Computed values

rhombohedral lithium lanthanum iron oxide LiLa2FeO6 in R-3, +1.5% axial strain in the [0001] direction / HISS (remark: not the ground state) / net moment 0.3 μB per atom